Simulation summary

Cu2C (P21/m) / r²SCAN / density ρ 6.54 g/cm3 / signed distance to the hull of all other phases (positive above) 527 meV per atom / E_coh 4.61 eV/atom / DOS at EF 0.33 per eV per atom
rutile MoO2 / r2SCAN+U / density ρ 6.13 g/cm3 / DOS at EF 0.096 per eV per atom [experiment: MoO2 (monoclinic (distorted rutile), P21/c): density 6.5 g/cm³]
WMo2N3 (Cm) / r²SCAN / volume per atom 10.9 Å3/atom
CaNb4Pd2 (Cmmm) / r²SCAN / magnetization M 0.00 μB/atom
Bi2O(SeO3)Se (C2/m, No. 12) / r2SCAN+rVV10 / volume per atom 18.9 Å3/atom
Mg2ZnO3 (Immm) / r²SCAN / volume per atom 9.4 Å3/atom
NaAlO2 (011) (Pna21, No. 33) / r2SCAN+rVV10 / surface energy 1.59 J/m2
CoP (P63/mmc) / r2SCAN+rVV10 / enthalpy of formation -0.44 eV/atom [experiment: CoP (Pnma): formation enthalpy -35 kcal/mol (298 K)]
ZrTcO4 (P2/c) / r²SCAN / density ρ 5.95 g/cm3 / signed distance to the hull of all other phases (positive above) 74 meV per atom / E_coh 6.52 eV/atom
tetradymite (Bi2Te2S) / r2SCAN+D4 / enthalpy of formation -0.34 eV/atom
Mn2Rh2Al (I4/mmm) / r²SCAN / magnetization M 0.00 μB/atom
BiIn3Te6 (P21/m, No. 11) / r2SCAN+rVV10 / computed minimum direct band gap 0.47 eV
BiCu2O2(PO4) (Pnma) / r2SCAN+rVV10 / magnetization M 0.00 μB/atom
WSi3 (Fddd) / r²SCAN / density ρ 7.58 g/cm3 / signed distance to the hull of all other phases (positive above) 88 meV per atom / E_coh 5.64 eV/atom
SrMn2P2 (P-3m1, No. 164) / the RPA on formation and cohesion (on r2SCAN's orbitals) / cohesive energy in the random-phase approximation 3.55 eV/atom
Fe4Co8Al3P (R-3m, No. 166) / r²SCAN / enthalpy of formation -0.38 eV/atom
Ti3Mn3Ge2Si (P-62m, No. 189) / r²SCAN / magnetization M 0.85 μB/atom
Cu3GeO4 (C2/m), (11-3) surface / r²SCAN / surface energy 0.94 J/m2
Ta2PbSe (P4/nmm) / r²SCAN / density ρ 11.79 g/cm3 / signed distance to the hull of all other phases (positive above) 23 meV per atom / E_coh 5.69 eV/atom / DOS at EF 0.61 per eV per atom
V6ZnSn (I41/amd) / r²SCAN / volume per atom 14.8 Å3/atom
Cr2Mn3H5 (10-10) (P-3m1, No. 164) / r²SCAN / surface energy 1.32 J/m2
Ni3GeO5 (C2/m, No. 12) / r2SCAN+U / highest magnetic moment on any atom 1.68 μB / spontaneous magnetization 0.00 T / energy change from FM to the most stable non-FM ordering -71 meV per magnetic atom
SrYAlTiO6 (P21, No. 4) / r²SCAN / density ρ 5.24 g/cm3 / E_coh 6.64 eV/atom
FePtSi (Pnma, No. 62) / r²SCAN / current spin polarization P (maximized over direction) 27 % / maximum altermagnetic splitting ΔE_max 0.49 eV / average AM spin splitting 0.069 eV / energy of the lowest non-altermagnetic order relative to the lowest altermagnetic order 2.2 meV per magnetic atom